Simulation summary

NH₂/NH-terminated β-Si₃N₄(0001) with 6.0 NH₂ nm⁻² and 6.0 NH nm⁻², Ti atom (bonded to 4 Br, and to N of the surface) of intact adsorbed TiBr4, coverage 0.67 per nm² by HSE06 ΔSCF on r²SCAN+rVV10 geometries (remark: not checked against measurements; less sure, as electrons probably drifted into a level that the hole pulls down; less sure for a transition metal in a compound) → Ti 2p3/2 XPS peak shift in binding energy, referenced to Ti with 4 bonded Br neighbours in TiBr₄ vapour -2.69 eV